{"formula": "(0001)-oriented rhombohedral ScCuSb surface", "sg": "R3m", "xc": "DFT (r2SCAN)", "specific surface energy [J/m2]": 1.3}
{"formula": "(10-17)-oriented rhombohedral MoN2 surface", "sg": "R-3m", "xc": "r2SCAN+rVV10", "specific surface energy [J/m2]": 1.1}
{"formula": "(021)-oriented monoclinic Tb4Zr2N5 surface", "sg": "C2/m", "xc": "DFT (r2SCAN)", "specific surface energy [J/m2]": 1.7}
{"formula": "(11-21)-oriented trigonal BiTe2 surface", "sg": "P-3m1", "xc": "r2SCAN+rVV10", "remark": "perhaps lowered by a distortion", "specific surface energy [J/m2]": 0.2}
{"formula": "(001)-oriented monoclinic RuIrTe4 surface", "sg": "P21/c", "xc": "r2SCAN+rVV10", "specific surface energy [J/m2]": 0.9}
{"formula": "(10-12)-oriented hexagonal HfTi2Mo3C6 surface", "sg": "P6322", "xc": "DFT (r2SCAN)", "specific surface energy [J/m2]": 3.0}
{"formula": "(110)-oriented AuBe5-type HfNi5 surface", "xc": "DFT (r2SCAN)", "specific surface energy [J/m2]": 2.4}
{"formula": "(001)-oriented tetragonal ordered Mg0.4Cd0.6Te0.2Se0.8 surface", "sg": "I-4m2", "xc": "r2SCAN+rVV10", "specific surface energy [J/m2]": 0.6}
{"formula": "(01-1)-oriented triclinic Na2Co5O10 surface", "sg": "P-1", "xc": "r2SCAN+U+rVV10", "remark": "may be polar", "specific surface energy [J/m2]": 1.1}
{"formula": "Ti2FeCo3GaGe", "sg": "P3m1", "case": "(10-12) surface", "xc": "DFT (r2SCAN)", "specific surface energy [J/m2]": 1.9}
{"formula": "(10-13)-oriented B82-Zr2Al surface", "sg": "P63/mmc", "xc": "DFT (r2SCAN)", "specific surface energy [J/m2]": 1.9}
{"formula": "(101)-oriented orthorhombic LiAgCdAl2S5 surface", "sg": "C222", "xc": "r2SCAN+rVV10", "specific surface energy [J/m2]": 0.7}
{"formula": "(311)-oriented monoclinic SnNb2O7 surface", "sg": "C2/c", "xc": "DFT (r2SCAN)", "specific surface energy [J/m2]": 1.1}
{"formula": "ZnSnF6", "sg": "R-3", "case": "(01-12) surface", "xc": "r2SCAN+rVV10", "remark": "may be polar", "specific surface energy [J/m2]": 1.9}
{"formula": "(10-17)-oriented rhombohedral Ni2AlTaO6 surface", "sg": "R3", "xc": "r2SCAN+U", "specific surface energy [J/m2]": 1.2}
{"formula": "(210)-oriented C15 HfW2 surface", "sg": "Fd-3m", "xc": "DFT (r2SCAN)", "specific surface energy [J/m2]": 3.4}